Calculated properties

| crystal | space group | theory | remark | formation energy [eV per atom] |
|---|---|---|---|---|
| Ga$_2$PBr | #156 | rev-vdW-DF2 | - | -0.28 |
| LiAlTaP3 | Ama2 | PBEsol | - | -0.32 |
| KVSe$_2$ | #160 | PET-OMat-S (machine-learned potential) | - | -0.87 |
| Li2NbPO6 | R3 | SevenNet-l3i5 (machine-learned potential) | - | -2.19 |
| ordered Sc$_{0.875}$Al$_{0.125}$N | #65 | PET-OMAD-S (machine-learned potential) | - | -1.97 |
| Sc$_6$FeTe$_2$ | #189 | PBEsol | - | -0.67 |
| BAl$_3$P$_2$As$_2$ | #156 | r²SCAN+D3(BJ) | - | -0.40 |
| SnWO$_5$ | #25 | revPBE | doubtful: it includes the strain energy of another functional's geometry | -1.60 |